DFT results

[harmonic transition-state theory on RPBE//rev-vdW-DF2] reaction Ru(C6H6)(chd)* → Ru(C6H6)* + chd* on Ru(10-15) precovered with 1.2 chd per nm², 1.69 nm² cell, chd: 1,3-cyclohexadiene (remark: DFT didn't follow the whole path; may be too fast, as any rise to the separated fragments isn't counted): log10 of the unblocked reaction probability per gas-surface encounter at 300 °C (no blocking by the layer) = -5.9
[rev-vdW-DF2] Si(100)-(2×1)-H phase with all dimers doubly occupied as H–Si–Si–H, band of the C-C stretch of CH3 bonded to C (mixed with the rock of CH3 bonded to C; the higher in wavenumber of 2 such; one mode per cell) at the reacting site after the step Si-H* + Ru(EtCp)(dmpd) → Si-Ru(EtCp)* + Hdmpd (dmpd = 2,4-dimethylpentadienyl), 1.2 nm² supercell (remark: the product may have lower forms): mean internuclear distance r of the bonds taking part in the stretch = 1.527 Å
[HSE06 ΔSCF] all-amorphous Al2O3-on-SiO2 stack, O atom (bonded to 3 Al at 1.83 to 1.86 Å; 2.4 Å from the defect's centre; 4.7 Å into the amorphous Al2O3 from the interface) at an O vacancy (charge 0; 3.7 Å into the amorphous Al2O3 from the interface) in a stack (remark: atoms' shifts narrowly missed their lab check; one small model of the interface): O 1s chemical shift from the average binding energy in the bulk-like region of the amorphous Al2O3 in the absence of the defect = -0.29 eV
[r2SCAN ΔSCF on r2SCAN+rVV10 geometries] clean (110) surface of In0.5Ga0.5As, surface In atom (bonded to 3 As, and to Cl of the adsorbate; 0.5 Å below the adsorbate-free surface's top heavy atom) beside intact adsorbed HfCl4, coverage = 0.69/nm2 (remark: its lab check passed, but had no case like this; the alloy is an ordered stand-in): In 3d5/2 CLS relative to the substrate component = 0.27 eV, In 3d5/2 BE shift from the substrate line (initial-state part only) = 0.09 eV, In 3d5/2 final-state shift vs. the substrate line = 0.18 eV
[rev-vdW-DF2] hydroxyl-terminated α-Al2O3(0001) (bridging OH, 15.3 nm⁻²), ordered monolayer of the aminosilane C15H35NOSi (O-H* + R-SiMe2(NMe2) → O-SiMe2R* + HNMe2, R = 11-hydroxyundecyl), 2-molecule cell, 3.41 molecules/nm²: tail gauche bond count = 1 per cell, mean count of surface attachment bonds = 1 per molecule, average Si–O bond length (molecule–surface) = 1.68 Å
[HSE06] monoclinic HfO2, Zr replacing Hf complexed with W replacing Hf, charge 0, spin 1, about C1 symmetry, nucleus: Hf with 7 O at 2.04 to 2.25 Å, 3.42 Å from the atom with the most spin (remark: hardly checked against measurements for such a metal; the isotropic part lacks core polarization): isotropic hyperfine coupling constant of ¹⁷⁷Hf = 8.45 MHz, ¹⁷⁷Hf dipolar HFC A_dip (A∥ = A_iso + 2A_dip) = 0.28 MHz
[HSE06 ΔSCF on r2SCAN+rVV10 geometries] (0001)-oriented β-Si3N4 with surface concentrations of 6.0 × 10¹⁴ NH2/cm² and 6.0 × 10¹⁴ NH/cm², C atom (in C3NiO3; bonded to O and Ni; one of 3 alike) of the adsorbed product of the step Ni(CO)4 → Ni(CO)3* + CO, coverage = 0.67/nm2 (remark: its lab check passed, but had no case like this; the product may have lower forms; less sure, as electrons probably drifted into a level that the hole pulls down): C 1s BE (vs. E_vac of the adsorbate-free surface, one-point calibration to experiment) = 291.62 eV
[r²SCAN] Cl solute at the Σ17 (530)[001] symmetrical tilt GB in bcc W, solute coverage of one atom per 0.88 nm² (remark: only its sign was checked against measurements): effect of solute on work of separation, per solute atom, Rice-Wang (positive = cohesion-enhancing, negative = embrittling), without solute rearrangement to other surface sites = -4.44 eV, change in the Griffith work of interfacial separation due to the solute (solute left at the site where cleavage finds it) = -0.81 J/m^2